Calculated properties

| compound | space group | system | method | remark | result |
|---|---|---|---|---|---|
| an O vacancy near the interface of SiO2 on the polar faces of 4H-SiC | - | 1.2 Å into the amorphous SiO2 from interface 2, the C face, (000-1), of 4H-SiC against SiO2, total charge 0, reaction: among the atoms of Si-Si + H2, a step that breaks H-H and forms Si-H and Si-H | HISS | one path at one site in one model; not checked against measurements | energy of the initial state relative to the neutral site alone and H2 in the gas -0.01 eV; energy of the final state relative to the neutral site alone and H2 in the gas -2.32 eV |
| amorphous ZrO2 on amorphous Al2O3 | - | O atom (bonded to 3 Zr at 2.01 to 2.19 Å; 2.5 Å from the defect's centre; 0.7 Å into the amorphous ZrO2 from the interface) at an O vacancy (charge 0; 1.9 Å into the amorphous ZrO2 from the interface) in a stack | PBEsol ΔSCF on HSE06 geometries | atoms' shifts narrowly missed their lab check; one small model of the interface | core-level O 1s binding-energy shift (relative to the same atom without the defect) 0.05 eV; initial-state part of the O 1s shift (relative to the same atom without the defect) 0.17 eV; final-state (screening) part of the O 1s shift (relative to the same atom without the defect) -0.12 eV |
| wurtzite GaN co-doped with Zn (8.33% of cation sites) and Sn (8.33% of cation sites) | - | stress-free, single Ga40Zn4Sn4N48 special quasirandom structure, lowest-barrier path found without constraints for polarization reversal in 48 formula units | r2SCAN+rVV10 | not checked against measurements | switching barrier 114.6 meV per formula unit |
| ScF3(100) surface at a six-coordinate site | - | reaction Sc(OCH3)2* + F* + Si(CH3)3(OCH3)(g) → Sc(OCH3)3* + SiF(CH3)3(g) at a top Sc atom (originally bonded to 6 F), 1.62 nm² surface cell | r2SCAN+rVV10 | not checked against measurements | reaction energy of the ligand's uptake -0.03 eV |
| HfO2/SiO2 on strained Si0.75Ge0.25(001) lattice-matched in plane to Si | - | Si atom (bonded to 1 P at 2.33 Å, 2 Si at 2.37 to 2.39 Å and 1 Ge at 2.41 Å; bonded to the added P; 4.5 Å into the Si0.75Ge0.25 from the Si0.75Ge0.25/SiO2 interface at the channel's upper face) at P on Si's site with added H (charge 0; 1.9 Å into the Si0.75Ge0.25 from the Si0.75Ge0.25/SiO2 interface at the channel's upper face) in a stack | PBEsol ΔSCF on HSE06 geometries | atoms' shifts narrowly missed their lab check; one small model of the interface; the alloy is an ordered stand-in; the frozen core made Si's shifts 12% too large in test molecules | core-level Si 2p binding-energy shift (relative to the same atom without the defect) 0.48 eV; initial-state part of the Si 2p shift (relative to the same atom without the defect) 0.49 eV; final-state (screening) part of the Si 2p shift (relative to the same atom without the defect) -0.01 eV |
| a free-standing (011) film of 8 cation layers cut from polar orthorhombic (Pca21) HfO2 | - | polar axis c, with 1 × (3 O replaced by 2 N) on each face per 37 Å² cell | r2SCAN+rVV10 | not checked against measurements | vacuum level at the polarization's positive face minus that at its negative face -0.70 eV |
| the reaction CH3CH(CH3)OH* → CH3CH(CH2)OH* + H* on Ir(111) precovered with 7.8 CO per nm² | - | 1.03 nm² cell | harmonic transition-state theory on rev-vdW-DF2 | this method missed its lab check on clean surfaces' barriers; the layer rearranges into a higher form than its reference, and a lower one may exist; may be too fast, as any rise to the separated fragments isn't counted | log10 of the forward rate constant in s⁻¹ (200 °C) 2.4; log10 of the forward rate constant in s⁻¹ (300 °C) 4.1; log10 of the forward rate constant in s⁻¹ (400 °C) 5.3; log10 of the reaction probability per collision from the gas (300 °C, if the layer doesn't block it) -9.6 |
| a 4-layer stack of GaS in AbbA CaaC BccB CbbC stacking | - | sites lettered from the bottom, anions in capitals | DFT-LDA | not checked against measurements | theoretical band gap 1.60 eV |
| reaction Ni(tmeda)Cl2* → Ni(CH3N(CH3)CH2CHN(CH3)CH3)Cl2* + H* on Ni/Si-terminated NiSi(010) (axes b < a < c) | - | tmeda: tetramethylethylenediamine | optB88-vdW//rev-vdW-DF2 | this method puts whole depositions too far uphill | reaction energy (each species adsorbed separately) -0.03 eV |
| Nb4N3 | I4/mmm | point defect Y_{Nb}, lowest of the nonequivalent sites, elemental-reference or zero-vacancy-energy bounds for the rich limits, equilibrium with other compounds disregarded | RPBE on r2SCAN geometries | not checked against measurements | solution energy (Nb-rich, Y from bulk Y) -0.45 eV; solution energy (N-rich, Y from bulk Y) -1.82 eV |
| Sc-substituted m-phase ZrO2 (P21/c) with a Sc cation fraction of 12.5% and a compensating O-vacancy fraction of 3.12% | - | epitaxially strained to the (001) plane of the polar phase at 0% biaxial strain, in its own lowest-energy orientation, single Zr28Sc4O62 SQS | r2SCAN+rVV10 | not checked against measurements | energy relative to the polar Pca21 film -21.7 meV per formula unit |
| underdense amorphous InGaZnO4 of density 4.75 g/cm³ | - | O atom (neighbours Ga at 1.85 Å (which has 5 O), Ga at 1.85 Å (4 O), Zn at 2.08 Å (4 O)), sample 6, generated by quenching, no defect introduced, smeared by 1 eV, energy axis anchored to the peak position measured for ZnO | r2SCAN with half a core hole | such values missed their lab check; a learned potential made the glass | onset of the O K-edge absorption (where the cross-section reaches 0.25 Mb) 532.50 eV; centroid of the O K-edge absorption (over 528 to 548 eV) 539.16 eV; peak energy of the O K-edge absorption (1st of 3 peaks) 535.2 eV; peak energy of the O K-edge absorption (2nd of 3 peaks) 539.2 eV; peak energy of the O K-edge absorption (3rd of 3 peaks) 545.6 eV |
| gas-phase ion-pair formation e⁻ + GaMe3(SMe2) → GaMe3⁻ + Me2S⁺ + e⁻ | - | - | CCSD(T)//ωB97X-D3(BJ) | not checked against measurements | thermochemical threshold energy at 0 K 9.34 eV |
| the reaction AlH2(EtCp)* → AlH2* + (EtCp)* on Al/Co-terminated CoAl(110) | - | - | RPBE//rev-vdW-DF2 | an adsorbate's ring lies on the surface, and has nearly left its metal; the saddle has no imaginary mode on a rigid slab; may include the slab's own magnetism | activation barrier from the adsorbed reactant 0.35 eV |
| aqueous [Mn(C6H6O7)(H2O)3] | - | octahedral, sextet, ligand bound by 1 alcohol OH and 2 carboxyl O, protonated at carboxyl O and coordinated alcohol O; ligand, in any protonation state: citrate | ωB97M-V/SMD//B3LYP-D4 with no outer waters | - | intrinsic atomic orbital charge on Mn 1.45 e; intrinsic atomic orbital charge on the citrate ligand -1.70 e; mean intrinsic atomic orbital charge per water ligand 0.08 e; intrinsic atomic orbital charge on the most positive H 0.435 e; spin population on Mn 4.79 |
| 6-fold site of α-AlF3(01-12) | - | reaction AlI2* + F* → Al vacancy + AlFI2(g) at a top Al atom (originally bonded to 6 F), 1.92 nm² surface cell | HSE06-D3(BJ)//r2SCAN+rVV10 | not checked against measurements; a state may be metastable | desorption energy of the etch product 4.53 eV |
| Al–Cl bond cleavage in adsorbed Al(N(CH3)2)Cl to give adsorbed Al(N(CH3)2) and Cl on Al/Ru-terminated RuAl(110) | - | - | r2SCAN+rVV10//rev-vdW-DF2 | the same calculation in rev-vdW-DF2 missed its lab check; the slab's lower magnetic state isn't used | activation barrier from the adsorbed reactant 0.32 eV |
| zincblende indium arsenide | F-43m | point defect P_{In}, in the q = +2 charge state | PBEsol (partly with r2SCAN force constants) + T-matrix | not checked against measurements; the defect's scattering is probably a little low; a charged defect's resonance can depend on the cell's size; the host's gap nearly or wholly closes in this functional | lowest resonant phonon-scattering frequency (sharp or broad, from the scattering phase shifts) 1.4 THz |
| zincblende cadmium sulfide | F-43m | point defect Bi_{S} | HSE06 hybrid DFT | a further charge may be stable; not checked against measurements | lowest stable charge -1 e |
| single Ge adatom on diamond(111) passivated by one H per top-layer C atom | - | - | r2SCAN+rVV10 | - | distance to the nearest H atom (at the easiest hop's saddle) 2.42 Å; height above the clean surface's outermost atom (at the easiest hop's saddle) 2.05 Å; Bader charge (at the easiest hop's saddle) -0.04 e; magnitude of its Hirshfeld spin moment (at the easiest hop's saddle) 1.74 μB |
| the reactant complex of the gas-phase reaction WCl5 + SiH3OH → W(OSiH3)Cl4 + HCl | - | doublet; second reactant: a molecular model of a lone silanol, in its smallest model; surface modeled: silica | ωB97X-D3(BJ) | - | W-Cl distance (bond that the reaction breaks) 2.32 Å; W-Cl Mayer bond order (bond that the reaction breaks) 1.04; H-O distance (bond that the reaction breaks) 0.97 Å; H-O Mayer bond order (bond that the reaction breaks) 0.90; W-O distance (bond that the reaction forms) 2.19 Å; W-O Mayer bond order (bond that the reaction forms) 0.38 |
| NH3-promoted Si–N hydrolysis of the silicon nitride model cluster Si(NH2)F2-NHSiH3 in water | - | associative attack at 1 molar etchant, with 3 more water molecules included explicitly | LC-ωPBE-D3(BJ)/SMD//B3LYP-D4 | this method missed its lab check | Gibbs energy of the third intermediate relative to the separated reactants (adduct, 25 °C) -4.2 kJ/mol; Gibbs energy of the fourth intermediate relative to the separated reactants (adduct, 25 °C) -8.7 kJ/mol; Gibbs energy of the fifth intermediate relative to the separated reactants (adduct, 25 °C) -34.9 kJ/mol; Gibbs energy of the sixth transition state relative to the separated reactants (Si-N breaks, 25 °C) -13.9 kJ/mol; Gibbs energy of the product complex relative to the separated reactants (25 °C) -47.5 kJ/mol |
| reaction Al(hfac)* → Al* + hfac* on Al/Cu-terminated θ-CuAl2(101) | - | hfac: hexafluoroacetylacetonate | harmonic transition-state theory on rev-vdW-DF2 | this method missed its lab check on barriers; the surface itself rearranges; a much lower path may exist | log10 of the backward rate constant in s⁻¹ (300 °C, per site at unit coverages) 6.8 |
| β-Si3N4(0001) terminated with 6.0 NH2 and 6.0 NH groups per nm² | - | reaction N-Al(NH2)(OiPr)* + NH3 → N-Al(NH2)2* + iPrOH (co-reactant's ligand exchange; following N-H* + AlMe2(OiPr) → N-AlMe(OiPr)* + CH4 and then N-AlMe(OiPr)* + NH3 → N-Al(NH2)(OiPr)* + CH4; the grafted Al is bonded to one N and two NH2 of the surface), 1.50 nm² supercell | HSE06-D3(BJ)//r2SCAN+rVV10 | - | theoretical gap of the thin slab with its surface states (before the step) 4.29 eV; highest occupied level of the slab (before the step, relative to vacuum) -5.08 eV; lowest unoccupied level of the slab (before the step, relative to vacuum) -0.79 eV; theoretical gap of the thin slab with its surface states (after the step, with any gaseous product gone) 4.06 eV; highest occupied level of the slab (after the step, with any gaseous product gone, relative to vacuum) -4.88 eV; lowest unoccupied level of the slab (after the step, with any gaseous product gone, relative to vacuum) -0.83 eV |
| amorphous In-Ga-Zn oxide (In:Ga:Zn = 10:1:1) | - | In atom (bonded to 6 O; 3.79 Å from the defect) at an O vacancy holding two H (charge 0; as two H on metals; the missing O was bonded to 3 In and 1 Ga; nearest metals Ga at 1.8 Å, In at 2.3 Å, In at 2.4 Å, In at 2.5 Å and In at 3.6 Å) | r2SCAN meta-GGA | such values missed their lab check, which had only other elements; a learned potential made the glass; includes a lasting rearrangement of the glass | quadrupole coupling C_Q of ¹¹⁵In 233 MHz; field-gradient asymmetry η 0.74 |
| amorphous Ga-Zn oxide (Ga:Zn = 2:1) | - | O atom (bonded to 2 Ga at 1.80 to 1.83 Å), defect-free, quenched sample 6 | LAK on r2SCAN geometries | such values missed their lab check; a learned potential made the glass | quadrupole coupling C_Q of ¹⁷O -4.96 MHz |
| near-interface H interstitial in the o-Hf0.5Zr0.5O2(100)/a-SiO2 stack | - | on the a-SiO2 side, 6.4 Å from interface 1, bonds: 1 O at charge +1, 1 Si at charge -1 | HISS | one site in one model; the H stays a proton, with its electrons on the stack's own atoms; its depth differs with its charge; the same calculation in HSE06 missed its lab check | effective correlation energy U (charge 0) -0.95 eV |
| Ir(hfac)(CO) + CH4 → IrH(hfac)(CH3)(CO) (gas phase, oxidative addition) | - | hfac: hexafluoroacetylacetonate | PW6B95-D3(BJ)//ωB97X-D3(BJ) | the same calculation in ωB97M-V missed its lab check on transition metals' reaction enthalpies | reaction enthalpy at 298 K -115.5 kJ/mol |
| gas-phase silylation Mo(CH2CHCH2)Cp(CO)2 + Si2Cl6 → Mo(SiCl3)Cp(CO)2 + SiCl3CH2CHCH2 | - | - | ωB97M-V//ωB97X-D3(BJ) | not checked against measurements | activation enthalpy at 298 K (from separated reactants, singlet path) 158.3 kJ/mol |
| HfO2-covered Si(001) | - | Si atom (bonded to 1 O at 1.70 Å and 2 Si at 2.41 to 2.43 Å; 3.9 Å from the defect's centre; 0.3 Å into the Si from the interface) at an O vacancy with added H (charge +1; 1.7 Å into the amorphous HfO2 from the interface) in a stack | HSE06 ΔSCF | atoms' shifts narrowly missed their lab check; one small model of the interface; atoms move off their sites; the passivant doesn't stay bonded at the defect; the frozen core made Si's shifts 12% too large in test molecules | core-level Si 2p binding-energy shift (relative to the same atom without the defect) -0.55 eV |
| SiHCl3* → SiHCl2* + Cl* on I-precovered, Si-terminated tetragonal MoSi2(112) (5.6 I/nm²) | - | surface cell area 1.24 nm² | optB88-vdW//rev-vdW-DF2 | the same calculation in rev-vdW-DF2 missed its lab check on clean surfaces' barriers; the barrier may be too high, as the path starts above the reactants' lowest state; the surface itself rearranges; the layer rearranges into a higher form than its reference, and a lower one may exist; the search may have missed a lower arrangement of the layer | energy of the transition state relative to the gas-phase reactant 1.27 eV |
| the aqueous cleavage of the Si-N bond of Si(NH2)2(OH)-NHSiH3 (a cluster model of silicon nitride) by HF | - | 2 further explicit waters, etchant at 1 mol/L, associative path | LC-ωPBE-D3(BJ)/SMD//B3LYP-D4 | this method missed its lab check | Gibbs energy of the fourth intermediate relative to the separated reactants (adduct, 25 °C) -63.1 kJ/mol; Gibbs energy of the fifth intermediate relative to the separated reactants (adduct, 25 °C) -17.6 kJ/mol; Gibbs energy of the sixth transition state relative to the separated reactants (H transfer, 25 °C) -17.2 kJ/mol; Gibbs energy of the sixth intermediate relative to the separated reactants (adduct, 25 °C) -24.9 kJ/mol; Gibbs energy of the seventh transition state relative to the separated reactants (Si-N breaks, 25 °C) -13.5 kJ/mol; Gibbs energy of the product complex relative to the separated reactants (25 °C) -71.2 kJ/mol |